Calculated properties

When the gas-phase reaction MnCp(C2H4)(CO)2 → MnCp(CO)2 + C2H4 is calculated with PBE0-D3(BJ), the reactant Mn-C distance to the leaving group is 2.119 Å, the total Wiberg-Mayer bond order to the leaving ligand is 0.91, the atoms-in-molecules (AIM) charge on the leaving ligand in the reactant is -0.17 e and the electronic bond dissociation energy without fragment relaxation is 217 kJ mol⁻¹.
We ran PBE0-D3(BJ) on the gas-phase reaction MnCp(C2Me2)(CO)2 → MnCp(C2Me2)(CO) + CO (C2Me2: 2-butyne) and found that its reactant Mn-C distance to the leaving group is 1.762 Å, its total Wiberg-Mayer bond order to the leaving ligand is 1.04, its relaxed force constant of the cleaved bond, before cleavage is 346 N/m, its atoms-in-molecules (AIM) charge on the leaving ligand in the reactant is -0.27 e and its electronic bond dissociation energy without fragment relaxation is 198 kJ mol⁻¹.
We ran PBE0-D3(BJ) on the gas-phase reaction MnEt(CO)5 → Mn(CO)5 + Et and found that its reactant Mn-C distance to the leaving group is 2.191 Å, its total Wiberg-Mayer bond order to the leaving ligand is 0.47, its relaxed force constant of the cleaved bond, before cleavage is 127 N/m, its atoms-in-molecules (AIM) charge on the leaving ligand in the reactant is -0.21 e and its electronic bond dissociation energy without fragment relaxation is 216 kJ mol⁻¹.